Calculated properties

bare (111) facet of bixbyite-structured In2O3, ligand transfer O* + CCl4 → O-CCl3* + Cl*, which hands Cl to a top In atom (originally bonded to 5 O), 1.78 nm² slab cell / HSE06-D3(BJ)//r2SCAN+rVV10 (remark: not checked against measurements; a lower path may exist; the ligand ends on another atom) / Ea from the adsorbed state: 0.89 eV / transition-state energy vs. reactants at infinite separation: 0.03 eV / barrier height for the reverse reaction: 3.12 eV / overall activation barrier (maximum energy increase from any state to a subsequent one): 0.89 eV